DFT-LDA predicts that Cu2SnTe2S (space group Cc) (remark: doubtful: it includes the strain energy of another functional's geometry) has an excess enthalpy over a mechanical mixture of Cc Cu2SnS3 and Cc Cu2SnTe3 of 9.556 meV per atom.